BaMg2PtCu [No. 129] by DFT-r2SCAN => bulk modulus K 36 GPa
Li4GeSe4 [No. 62] by DFT-HSE06 => computed band gap 2.6 eV